Ga10PdLa2 in I4/mmm, No. 139, (1 0 1) surface, outermost layer Ga, subsurface Ga, Ga, Ga and La / r²SCAN / workfunction: 4.2 eV
Fe3MgSr4O12 in Im-3m, No. 229, (2 1 1) surface, outermost layer half a plane of O, subsurface half a plane of Sr2Fe2, O, 3 O (out of 4 O) and Sr2MgFeO2 / r²SCAN / workfunction: 6.0 eV
In5Ba6N in R-3c, No. 167, (10-11) surface, outermost layer Ba (out of Ba2In), subsurface Ba and N / r²SCAN / workfunction: 2.3 eV
ZrHfCN in R3m, No. 160, (0001) surface, outermost layer N, subsurface Hf / r²SCAN / workfunction: 7.2 eV
AlIn3Sc4 in P4/mmm, No. 123, (1 0 0) surface, outermost layer 4 Sc, subsurface In3Al / r²SCAN / workfunction: 3.0 eV
SrCaPt in Pnma, (001) surface, ending in Sr over Pt / r²SCAN / workfunction: 2.5 eV
Pt3Ni3Mn2 in Pmmm, No. 47, (1 1 2) surface, outermost layer Pt3Ni3Mn2, subsurface Pt3Ni3Mn2 / r²SCAN / workfunction: 4.8 eV
ErLiGe in P-62m, No. 189, (10-10) surface, outermost layer Li, subsurface ErLiGe / r²SCAN / workfunction: 2.9 eV
Pd2Zr in I4/mmm, No. 139, (0 0 1) surface, outermost layer Pd, subsurface Zr / r²SCAN / workfunction: 4.5 eV
kappa-Mo4Hf9Si, (10-10) surface, outermost layer half a plane of Hf, subsurface 2 Hf / r²SCAN / workfunction: 3.5 eV
HfRh3 in Pm-3m, (110) surface, ending in HfRh over 2 Rh / r²SCAN / workfunction: 4.0 eV
ScSr2GeSe5 in Cmc21, No. 36, (1 0 0) surface, outermost layer half a plane of ScSr2GeSe5, subsurface ScSr2GeSe5 / r2SCAN+rVV10 / workfunction: 4.5 eV
TiCu2 in Cmcm, (100) surface, ending in Cu over Ti / r²SCAN / workfunction: 4.8 eV
BaSr3Cu4 in P3m1, (0001) surface, ending in Sr over 2 Cu, Sr and Sr / r2SCAN+rVV10 / workfunction: 2.8 eV
Ir2Y6O in P21/c, No. 14, (1 0 -1) surface, outermost layer 2 Y, subsurface Y / r²SCAN / workfunction: 2.8 eV
LaCo5 in Imma, (011) surface, ending in half a plane of La over Co / r²SCAN / workfunction: 3.2 eV
InCuHo in P-62m, No. 189, (10-10) surface, outermost layer InCuHo, subsurface In / r²SCAN / workfunction: 4.0 eV
Cu7Si in Fm-3m, (100) surface, ending in 4 Cu over Cu3Si / r²SCAN / workfunction: 4.5 eV
AuTbGe in P63mc, No. 186, (0001) surface, outermost layer half a plane of Tb, subsurface Ge / r²SCAN / workfunction: 2.5 eV
pyrite-type SiP2 in Pa-3, (110) surface, ending in half a plane of P over P / r²SCAN / workfunction: 4.9 eV
In4Pd2Y5 in Pbam, No. 55, (1 1 0) surface, outermost layer half a plane of In, subsurface In, Y, 2 Y, Y, In, 2 In and Pd / r²SCAN / workfunction: 3.8 eV
GaNiTa in F-43m, No. 216, (1 1 0) surface, outermost layer GaNiTa, subsurface GaNiTa / r²SCAN / workfunction: 4.4 eV
Ga2Co3Fe in P4/mmm, No. 123, (0 0 1) surface, outermost layer half a plane of Ga, subsurface Co and Fe / r²SCAN / workfunction: 4.5 eV
γ-TiCu in P4/nmm, (101) surface, ending in half a plane of Ti over Cu / r²SCAN / workfunction: 3.7 eV